DFT results

## Ag on CdSe(000-1)
r2SCAN meta-GGA results
interfacial energy σ: 0.55 J/m^2

## single-layer antimonene contacted by PdBi2
r2SCAN+rVV10 with HSE06 band edges results
remark: this method failed a lab check: a barrier's change between two contacts, against spectra
Schottky barrier to the conduction band: 0.557 eV
Schottky barrier to the valence band: 0.912 eV

## TiSi(210) grown on Mg2SiO4(010)
r2SCAN+rVV10 results
remark: this method failed a lab check: work of separation
ideal work of separation: 1.39 J/m^2

## B-type pentoxide-structured Nb2O5(111) with a Sb(0001) overlayer
r2SCAN+rVV10 results
interface distance d_int: 2.46 Å

## interface of β-Ga2O3 with β-Al0.75In0.5Ga0.75O3 (substrate: β-Al1.25In0.5Ga0.25O3(−201))
a dielectric-dependent hybrid + SOC results
band offset CBM(β-Al0.75In0.5Ga0.75O3) − CBM(β-Ga2O3): 0.252 eV
calculated band gap Eg of β-Ga2O3: 4.957 eV
calculated band gap Eg of β-Al0.75In0.5Ga0.75O3: 4.985 eV

## interface of KNbO3 with BiInO3 (substrate: BiInO3(001))
a dielectric-dependent hybrid + SOC results
band offset VBM(KNbO3) − VBM(BiInO3): -0.223 eV
calculated band gap Eg of KNbO3: 2.703 eV
calculated band gap Eg of BiInO3: 3.432 eV

## film of largely disordered CdRe on HfO2, with 2 O/nm² at the interface
r2SCAN meta-GGA results
remark: a learned potential made the glass
work function of the separated electrode: 4.718 eV
unrelaxed W_sep: 2.257 J/m^2

## Pm-3m TaIr3(110) on P63/mmc InSe(0001)
r2SCAN+rVV10 results
remark: this method failed a lab check: work of separation
ideal work of separation: 1.25 J/m^2